Simulation summary

| compound | symmetry | case | theory | remark | calculated band gap [eV] | expt. |
|---|---|---|---|---|---|---|
| vanadium(II) bromide | P-3m1, #164 | - | DD-r2SCANH | - | 4.57 | - |
| Ba2SiGeSe6 | C2 | - | HSE06 | - | 2.44 | - |
| WIr | Cmmm | - | HISS+SOC | - | 0.00 | - |
| cesium hexafluorocobaltate(IV) | Fm-3m, #225 | - | LDA+U | doubtful: the cells may be in different spin or electronic states, so their differences needn't come from the stated change | 1.19 | - |
| titanium(IV) sulfide | C2/m, #12 | on the lattice of ZrS2 | evGW0@r2SCAN | - | 1.35 | unstrained TiS2 (CdI2 type, P-3m1): band gap = 0.3 eV (single crystal) |
| MoRu2Co | P4/mmm, #123 | on the lattice of TaRu2Co | PBEsol+SOC | - | 0.00 | - |
| H4GeNCl3 | R3 | at 1 GPa | LDA | - | 1.17 | - |
| sodium zinc antimonide | P6_3/mmc, #194 | - | LDA | - | 0.66 | - |
| wurtzite magnesium telluride | - | - | MS2 | - | 3.17 | band gap = 3.49 eV (β, wurtzite, direct) |
| ScNi5 | F-43m, #216 | -0.8% biaxial strain in the (111) plane | r²SCAN | - | 0.00 | - |
| AuSn | P6/mmm, #191 | on the lattice of CuSn | r2SCAN+SOC | - | 0.00 | unstrained AuSn (B8_1, P63/mmc): band gap = 0 eV (a metal, no gap) |
| Mg2Zn3S2Se3 | R3m, #160 | - | PBEsol | - | 1.60 | - |
| V2WIn | P4/mmm, #123 | - | HISS | - | 0.00 | - |
| Pt5S3Se5Te2 | P3m1, #156 | - | HSEsol | - | 0.00 | - |
| Cu2GaAlS4 | I-42m, #121 | - | evGW@r2SCAN | - | 2.19 | - |
| Ag3AuS2 | R-3m | - | SCAN+rVV10 | - | 2.00 | - |